Heusler MnRh2Al | DFT-r2SCAN | formation energy from the elements -0.85 eV atom⁻¹
1T-NbSe2, +0.75% uniaxial strain along [1-100] | rVV10 | lowest Γ-point phonon frequency excluding acoustic modes (imaginary reported as negative) 140.2 cm^-1
Cs4Au2SbP in Amm2 | DFT-r2SCAN | average high-frequency dielectric constant 6.271 | orientationally averaged refractive index in the long-wavelength limit 2.504
CdAt2 in R-3m, No. 166 | HSE06+D3 (remark: without LO-TO splitting) | highest optical phonon frequency at Γ 121 cm^-1
intermetallic Ag3CuAl2 in P3m1, No. 156 | DFT-PBEsol | ρλ along the c-axis 11.17 10⁻¹⁶ Ω m²
intermetallic BaCa3ZnAg in Imm2, No. 44 | DFT-HSE06 | calculated band gap Eg 0.00 eV
yttrium oxide Y6O in P-31m, No. 162 | DFT-r2SCAN | ρ_calc 4.674 g/cc | mean nearest-neighbour (NN) spacing 2.448 Å | unit-cell edge length a 6.292 Å | unit-cell parameter c 5.693 Å | Y-site bond distance averaged over the first neighbor shell 2.448 Å
InAl3P2Sb2 in R3m, No. 160 | DFT-PBEsol (remark: without LO-TO splitting) | highest optical phonon frequency at Γ 424 cm^-1
Sc2InAlGa2N6 in Pm | DFT-r2SCAN | average volume per atom 10.4 Å³/atom
intermetallic Mo2Al in I4/mcm, No. 140 | DFT-HSE06 | average volume per atom 15.1 Å³/atom
ordered Ga0.2Al0.8N in Imm2, No. 44, +1% uniaxial strain along [100], other dimensions held | SCAN | calculated lowest direct band-gap energy E_dir 3.793 eV
magnesium scandium oxide MgSc3O in Pmmm, No. 47 | rVV10 | calculated band gap Eg 0.00 eV
rubidium thallium selenide RbTlSe in R3m, No. 160, on the lattice of RbTlS | r²SCAN+D3(BJ)-ATM (remark: without LO-TO splitting) | highest optical phonon frequency at Γ 155 cm^-1
epsilon-InSe in P-6m2, No. 187, +1.12% shear strain between [1-100] and [0001] | rVV10 | lowest Γ-point phonon frequency excluding acoustic modes (imaginary reported as negative) 18.80 cm^-1
Ti4CSb2P in P-3m1, No. 164 | rVV10 | average volume per atom 16.9 Å³/atom
SrYAuSeTe2 in Cmcm, No. 63 | DFT-HSE06 | formation energy from the elements -1.47 eV atom⁻¹
MoNb5N6 in P-6m2 | MACE-MPA-0 (machine-learned potential) (remark: without LO-TO splitting) | highest optical phonon frequency at Γ 596 cm^-1
intermetallic AuPt in P-6m2, No. 187 | DFT-HSE06 | DOS within ~0.2 eV of EF 0.631 states/eV per atom | Fermi-surface average of vF 5.152 10⁵ m/s
ordered Ti3In0.5Ga0.5 in P-6m2, No. 187, on the lattice of Ti6InBi | DFT-HSE06 | calculated band gap Eg 0.00 eV
Pb3Zn3Se5Te in P3m1, No. 156 | r²SCAN+rVV10 | calculated band gap Eg 0.64 eV
intermetallic VRe2 in I4/mmm, No. 139 | optB88-vdW | formation energy from the elements -0.21 eV atom⁻¹
intermetallic PdNi2Ga in P4/mmm, No. 123 | AM05 | average volume per atom 12.1 Å³/atom
VNbRh6 in P4/mmm | DFT-HSE06 | calculated band gap Eg 0.00 eV
gold cadmium iodide Au2CdI4 in P-42m, No. 111, on the lattice of Ag2CdI4 | DFT-PBEsol | calculated lowest direct band-gap energy E_dir 0.807 eV